Simulation summary

r2SCAN + T-matrix and Boltzmann transport predicts that Au on Ga's site in beta-Ga2O3 [C2/m] (octahedral Ga site, neutral, averaged over directions) (remark: this method missed its lab check) has a phononic thermal conductivity at 300 K with 1 × 10¹⁷ defects per cubic centimeter of 18.7 W m⁻¹ K⁻¹, a phonon heat conductivity for 1 × 10¹⁸ defects per cubic centimetre at 300 K of 18.7 W m⁻¹ K⁻¹, a lattice heat conductivity for 1 × 10¹⁹ defects per cubic centimeter at 300 K of 18.1 W m⁻¹ K⁻¹, a κL at 300 K with 1 × 10²⁰ defects/cm³ of 14.6 W m⁻¹ K⁻¹ and a κph (T = 300 K, n_def = 1 × 10²¹ cm⁻³) of 7.70 W m⁻¹ K⁻¹. DFT (r2SCAN) predicts that platinum at an interstitial site in iridium dioxide [P42/mnm, tetragonal] (remark: not checked against measurements) has a Pt defect formation energy (reference: elemental bulk Pt) of 6.34 eV.